DFT results

Formula & System & Method & Remark & Result \\
\hline
gaseous HfEt(NMe2)2 & name: bis(dimethylamido)(ethyl)hafnium & PBE0-D3(BJ)//ωB97X-D3(BJ) & not checked against measurements & vertical ionization energy 5.73 eV; adiabatic ionisation potential (AIP) for forming the rearranged cation 5.29 eV; vertical electron affinity (VEA) 0.10 eV \\
gaseous SrCl2 & name: strontium dichloride & ωB97M-V//ωB97X-D3(BJ) & not checked against measurements & vertical ionization energy 10.44 eV; AIE 9.28 eV; vertical electron affinity (VEA) 0.83 eV; electron affinity E(optimized neutral) − E(optimized anion) 0.97 eV; vertical detachment energy (VDE) of the anion 1.11 eV \\